First-principles data

DFT (PBEsol) predicts that ZrTiGe4 (P2/c) (2 + 2 superlattice) has a cell volume per atom of 16.6 Å³/atom.

optPBE-vdW predicts that cesium potassium silver fluoride (CsKAgF5) (Pmmm) (m/n superlattice, m = 3, n = 3) has a density of states N(E) averaged over approximately E_F ± 0.4 eV of 0.442 states/eV per atom.